DFT results

- BaNa$_{8}$O$_{5}$ (space group P$\bar{3}$m1, No. 164): r²SCAN net magnetic moment μ 0.00 Bohr magnetons per atom
- AsB$_{2}$Mo$_{4}$Nb (space group I4/mcm, No. 140): r²SCAN+rVV10 crystallographic density D$_{x}$ 9.14 g cm⁻³, cohesive energy 6.20 eV/atom, D(E$_{F}$) 0.533 per eV per atom
- Zr3Nb2Si3 (space group P63/mcm): r²SCAN crystallographic density D$_{x}$ 6.29 g cm⁻³, formation energy with respect to competing phases 16 meV atom⁻¹, cohesive energy 6.35 eV/atom, D(E$_{F}$) 0.54 per eV per atom
- BeLiP(001) surface (space group P4/nmm, No. 129): r²SCAN+rVV10 surface energy σ 0.55 J m⁻²
- Tc2H (space group P-3m1): r²SCAN+rVV10 calculated energy band gap 0.00 eV
- Ge$_{2}$Ni$_{4}$Y (space group P4$_{2}$/mnm, No. 136): r²SCAN crystallographic density D$_{x}$ 7.99 g cm⁻³, formation energy with respect to competing phases 28 meV atom⁻¹, cohesive energy 4.87 eV/atom, D(E$_{F}$) 0.82 per eV per atom
- AuCeSb (space group P6$_{3}$/mmc, No. 194): r²SCAN+rVV10 ΔE$_{f}$ -0.90 eV/atom
- Tl recoil in GaAs: VASP (LDA) displacement threshold 12.0 eV, threshold electron beam energy for displacement damage 673 keV, formation energy E$_{f}$ of the Frenkel pair 5.04 eV, Ω$_{rel}$ (pair) -3.33 Å^3